First-principles data

## Na2MgSnTe4(110) surface (C2)
r2SCAN+rVV10 results
remark: may be polar
surface energy γ: 0.34 J m⁻²

## yuanjiangite (AuSn)
r²SCAN results
root-mean-square Fermi speed ⟨v_F²⟩^(1/2): 12.14 10⁵ m/s
a-axis plasma frequency: 7.65 eV
b-axis plasma energy ħω_p: 7.65 eV
c-axis plasma energy ħω_p: 6.72 eV

## Zr4SiC3 (P6_3/mmc)
r2SCAN, from the optical spectrum results
conduction-electron plasma energy: 4.22 eV

## TbScTe(100) surface (P4/nmm)
PBEsol results
surface energy γ: 1.03 J m⁻²

## CuPS (Pnma)
r2SCAN+rVV10 results
mass per unit volume: 4.10 g cm⁻³
signed distance to the hull of all other phases (positive above): 3 meV/atom
cohesive energy per atom: 3.88 eV/atom
N(E_F): 0.05 per eV per atom

## Fe2Ni (Cmcm)
r²SCAN results
maximum magnetic moment on an individual atom: 3.05 μ_B
μ_0M_s: 2.20 T
abs((N_↑ − N_↓)/(N_↑ + N_↓)) at E_F: 34 %
energy by which FM order is favored over the best competing order: 97 meV per magnetic atom

## Li2RuO3 (C2/m), (10-1) surface
r²SCAN results
surface energy γ: 0.99 J m⁻²

## CoNbO4 (C2/m)
HSE06 results
HSE06 maximum zone-center phonon frequency without the non-analytical term correction: 958 cm^-1
band strength A of the most intense infrared absorption with the HSE06 hybrid functional: 1968 km/mol per formula unit
volume-normalized sum of all IR mode intensities calculated with HSE06: 99.28 km/mol per Å³
HSE06 intensity of the strongest IR band as a share of the total IR intensity: 28 %
ν (strongest IR line, HSE06): 510 cm^-1